DFT results

Within PBEsol, manganese grain-boundary diffusion along the CSL Σ5 (210)[001] symmetric tilt boundary in face-centred cubic copper (remark: the same calculation in r2SCAN missed its lab check) is found to have a migration barrier of the pair of substitutional Mn and a vacancy on Cu sites (along [001]) of 0.81 eV, a migration barrier of the pair of substitutional Mn and a vacancy on Cu sites (along [1-20]) of 0.85 eV, a migration barrier of the Mn interstitial or interstitialcy (along [001]) of 0.98 eV and a migration barrier of the Mn interstitial or interstitialcy (along [1-20]) of 1.21 eV.